- H⁻ + (CH3)2CHNC(CH3)2⁺ ion-pair channel of gas-phase NiPr2 under electron impact, parent molecule: diisopropylaminyl radical: CCSD(T)//ωB97X-D3(BJ) (remark: not checked against measurements) 0 K thermochemical limit for the reaction 8.69 eV